At the hybrid DFT (HSE06) level, a Nb6WRh(100) slab (No. 139) (6.8 Å thick) shows a calculated energy band gap of 0.00 eV.

At the GW (G0W0 from HSE06) level, Cd3MgS4 (No. 8) shows a calculated energy band gap of 2.80 eV.

At the hybrid DFT (HSE06) level, a (100) film of Pb2SnS3 (film thickness ~8 Å, {110}-oriented with respect to the parent cubic axes, Zn in place of the outermost Pb) shows a calculated energy band gap of 1.35 eV.

According to hybrid DFT (HSE06), the (101) surface of ScV2Ga4 (I4/mmm) (4.0 Å film) has a calculated energy band gap of 0.00 eV.